DFT results

r²SCAN gives an O atom (neighbours Ga at 1.82 Å (which has 3 O), Ga at 1.89 Å (4 O), In at 2.11 Å (6 O); 2.33 Å from the defect) at an O vacancy (charge +1; the missing O was bonded to 1 In, 1 Ga and 2 Zn; nearest metals Ga at 1.8 Å, Zn at 2.1 Å, In at 2.3 Å, Zn at 2.7 Å and Ga at 3.5 Å) in InGaZnO4 (amorphous, quench rate = 270 K/ps) (remark: a learned potential made the glass; it may ionize in a larger cell; this form is never the stable one in HSE06) a net s spin on the atom (in its PAW sphere) of 0.007 electrons and a net p spin on the atom (in its PAW sphere) of 0.033 electrons.